DFT results

* cotunnite-type CaH₂ (Pnma), under biaxial strain of -2.4% in the (010) plane: GGA-PBE (remark: doubtful: the result may have an error that comes from the set-up or the analysis) average electron effective mass 0.72 mₑ
* alpha-FeSO4 (Cmcm), +2.4% uniaxial strain along [100]: GGA-PBE (remark: doubtful) uniaxial tensile stress (negative in compression) 1.604 GPa
* Mo₄FeCoB₄ (P4/m), under biaxial strain of -2% in the (110) plane: GGA-PBE total magnetic moment per atom 0.19 μB/atom
* Ca₂PbSnO₆ (C2/m): MACE-MPA-0 (machine-learned potential) formation energy -2.12 eV per atom
* GaTe, free-standing 2D crystal: LAK E_vac − E_CBM 3.73 eV
* ZrSnSi8C10 (R3m): GGA-PBEsol volume per atom 11.4 Å³ per atom
* NaAg₄Sn₂ (R-3m): GGA-PBEsol volume per atom 21.4 Å³ per atom
* HfZrS4 (P2/m), on the lattice of HfTiS4: PBE+D3(BJ) average nearest-neighbor distance ⟨d_NN⟩ 2.510 angstrom, ⟨d⟩ from the Zr site to its 6 NNs 2.525 angstrom
* ReCoP (Pnma): GGA-PBEsol theoretical band gap 0.00 eV
* Ga2Te2ClI, sheet, +0.75% biaxial strain in its plane: HSE03 (remark: doubtful) ionization potential 6.55 eV
* InGaO₃ (R32), under biaxial strain of -1% in the (0001) plane: GGA-PBEsol (remark: doubtful) orientationally averaged effective hole mass (harmonic average) 2.181 mₑ
* ordered GaSe₀.₇₅S₀.₂₅ (R3m), under biaxial strain of +0.8% in the (0001) plane: PBE+D3(BJ) unit-cell edge length a 3.758 angstrom, c lattice constant 46.86 angstrom, volumetric mass density 4.761 g/cm^3, average nearest-neighbor distance ⟨d_NN⟩ 2.442 angstrom, distance from selenium to the closest atom in its first coordination shell 2.471 angstrom, longest Se bond length in the first coordination shell 2.473 angstrom
* omega-phase Ti, at a pressure of 4 GPa: GGA-PBEsol average band velocity magnitude at E_F 2.430 10⁵ m/s
* Ag2SeP (R-3m), at 5 GPa: GGA-PBEsol volume per atom 17.5 Å³ per atom
* TaVMo₂Se₈ (P-6m2): PBE+D3(BJ) theoretical band gap 0.00 eV
* GeSi3O8 (P3): GGA-PBE orientationally averaged effective hole mass (harmonic average) 1.858 mₑ